First-principles data

Q: What does PBEsol give for a 4-atom W cluster on TiN(111), with a full layer of O in the places of the next N (lowest form found, unreacted with the surface) (remark: the same calculation in r2SCAN+rVV10 missed its lab check; rests on an intact structure that is metastable against reacting with the surface; an idealized termination)?
A: The energy to detach one atom as an isolated adatom is 1.54 eV and the energy to split into adsorbed clusters of 2 and 2 atoms is 3.82 eV.